Formula & Space group & System & Theory & Remark & Ionization potential [eV] \\
\hline
KH2N & P42/ncm & (100) surface, 9.9 Å film & PBEsol+D3 & - & 3.6 \\
Bi$_{2}$Sb$_{2}$Se$_{3}$Te$_{3}$ & - & 2D sheet & GGA-PBE & doubtful & 5.4 \\
Cd$_{3}$ZnSe$_{4}$(11-20) surface & #156 & film 4.2 angstroms in thickness & GGA-PBEsol & - & 5.9 \\
bismuth trioxide(0001) surface & #167 & film 6.9 angstroms in thickness & HSE06@PBE & - & 4.9 \\